Calculations on a Ga atom (with a share of the trapped electrons; neighbours O at 1.92, 1.96 and 1.97 Å; nearest metal Zn at 2.46 Å; 2.87 Å from the defect) at an O vacancy holding one H (charge -1; as H on metal; the missing O was bonded to 1 In, 2 Ga and 1 Zn; nearest metals Zn at 1.8 Å, Ga at 2.2 Å, Ga at 2.4 Å, In at 2.5 Å and Ga at 2.9 Å) in a-InGaZnO₄ with LAK on r2SCAN geometries (remark: such values missed their lab check; a learned potential made the glass; it may ionize in a larger cell; metals trap two of the electrons, and in HSE06 such forms are almost never as stable as charge +1; includes a lasting rearrangement of the glass) yield a ⁷¹Ga quadrupolar coupling constant C_Q of -26.7 MHz and an electric-field-gradient (EFG) asymmetry η of 0.70.